Computed values

Calculations on the reaction Co(tmeda)Cl2* + Al(CH3)3* → Co(tmeda)Cl* + Al(CH3)3Cl* on Al/Co-terminated CoAl(110) (tmeda: tetramethylethylenediamine) with harmonic transition-state theory on r²SCAN+rVV10//rev-vdW-DF2 (remark: the same calculation in rev-vdW-DF2 missed its lab check on barriers; the energy of spin polarization is rev-vdW-DF2's; the program warned about an electronic state; may be too high, as its change with spin is borrowed; only an estimate, as no saddle converged; the slab's lower magnetic state isn't used; further bonds break past the saddle) yield a base-10 logarithm of the per-site forward rate constant in s⁻¹ at 200 °C and unit coverages of -4.5, a base-10 logarithm of the per-site forward rate constant in s⁻¹ at 300 °C and unit coverages of -1.6, a base-10 logarithm of the per-site forward rate constant in s⁻¹ at 400 °C and unit coverages of 0.5 and a 300 °C reverse rate constant per site at unit coverages, log10(k/s⁻¹) of -4.5.

Calculations on tetragonal Hf0.5Zr0.5O2 in P42/nmc with Al at 6.25% and Si at 3.12% of the cation sites and O vacancies at 1.56% of the O sites for charge neutrality (stress-free, one quasi-random Zr15Hf14Al2SiO63 cell) with PBEsol (remark: the same calculation in r2SCAN+rVV10 missed its lab check; the polar phase is strongly distorted; the tetragonal cell is distorted, and is tetragonal only on average) yield an energy referenced to the polar Pca21 structure of -31.2 meV per formula unit.

Calculations on a phosphorus–hydrogen defect pair (P_Si–H_i) in beta-Si3N4 (net spin 1 μB at charge -1 and 0 μB at charge -2) with HISS (remark: it has rearranged away from the named sites; one charge is never the lowest (negative U); such values missed their lab check) yield a vertical emission energy for recombination of a conduction band electron with the defect in charge state -1 of 0.64 eV, a vertical photoionization energy for electron emission from charge state -2 of 3.30 eV, an Eem for hole capture at q = -2 (vertical, if radiative) of 3.33 eV and a vertical photoionisation energy for hole release from charge state -1 of 5.98 eV.

With ωB97M-V//ωB97X-D3(BJ), we obtain for the gas-phase abstraction SiH2Cl2 + SiH3 → SiH2Cl + SiH3Cl (remark: this method missed its lab check on activation energies) a Δ‡H at 298 K (doublet PES, referenced to separated reactants) of 72.5 kJ mol⁻¹.

With r²SCAN+rVV10, we obtain for one Al atom on an unsupported 1H-MoS2 monolayer in which a single Mo is replaced with Nb (where it lands, in a periodic sheet of 81 atoms) a HOMO energy relative to the vacuum level on the atom's side of -5.85 eV and a LUMO energy referenced to vacuum at the atom-bearing face of -4.23 eV.

With PBE0-D3(BJ)//ωB97X-D3(BJ), we obtain for the ligand-exchange pathway from PtF6 + AlH3 to PtHF5 + AlH2F in the gas phase (remark: not checked against measurements; a species has a lower, rearranged form; strong spin-orbit coupling is left out) a heat of reaction ΔH at 298 K of -281.9 kJ mol⁻¹.

With B3LYP-D4/C-PCM with no outer waters, we obtain for the aqueous [WOF(OH)2(H2O)2] complex (distorted octahedral, doublet) a maximum harmonic vibrational wavenumber of 3826 cm^-1.

With r²SCAN+rVV10, we obtain for the ligand transfer F* + AlCl(CH3)2 → CH3* + AlFCl(CH3), which hands CH3 to a top Zr atom (originally bonded to 5 F and 3 O) on fluorinated monoclinic ZrO2(-111), with 18.0 F per nm² (1.33 nm² cell) (remark: not checked against measurements; the starting site has a lower form; the surface is metastable, as it has a lower form) an adsorption energy before reaction (negative if bound) of -1.45 eV, an E_rxn, isolated reactants to isolated products of 0.37 eV, a reaction energy to the adsorbed products, referenced to the separated reactants, excluding desorption of -1.18 eV and an E_des(product) of 1.55 eV.

With r2SCAN, we obtain for wurtzite GaN a minimum principal value of the onsite force-constant tensor Φii of the gallium atom of 18.7 eV/Å², an on-site force constant of Ga along the intermediate principal axis of 19.2 eV/Å² and an on-site spring constant k_max of gallium in the direction of greatest stiffness of 19.2 eV/Å².

Calculations on an extra Pb atom in fluorosilicate glass (SiOF) with 7% F (charge 0, mean over cells' lowest sites) with r2SCAN (remark: the glass is a bond-switching model) yield an atoms-in-molecules (AIM) charge on Pb of 0.16 e and a net magnetic moment (spin) of 2 Bohr magnetons.

With transition-state theory on r²SCAN+rVV10, we obtain for dichlorobis(cyclopentadienyl)hafnium adsorbed on a-Al2O3 with an OH site density of 7.2 sites/nm² (1.11 nm² cell, gas at 10 Pa) (remark: not checked against measurements; one patch of a glass that a learned potential made; the slab has a lower form) a log10 θeq of the intact molecule at 250 °C, neglecting reactions of -2.1.

With transition-state theory on r²SCAN+rVV10, we obtain for the reaction O-H* + Ru(tmm)(CO)3 → O-Ru(CO)3(tmm·H)* (Ru(tmm)(CO)3 = tricarbonyl(trimethylenemethane)ruthenium) at a full inhibitor layer of bis(dimethylamino)dimethylsilane (bound by SiMe2(NMe2)2 + H* → SiC4H12N* + C2H7N; 2.0 per nm²), less one molecule per cell, on a-TiO2 with an OH site density of 4.1 sites/nm² (1.46 nm² cell, gas at 10 Pa) (remark: not checked against measurements; one patch of a glass that a learned potential made; with estimated vibrations) an Arrhenius activation energy for reaction from the adsorbed state (250 °C) of 1.16 eV, a base-10 logarithm of the Arrhenius A factor for reaction from the adsorbed precursor state in s⁻¹ at 250 °C of 12.8, a log10 of the first-order rate constant for reaction of the adsorbed species, in s⁻¹, at 250 °C of 1.7, a log10(k_−1/s⁻¹) for the reverse step at 250 °C of 2.4 and a log10(r_fwd / s⁻¹) per site at 250 °C, reverse reaction neglected of -5.3.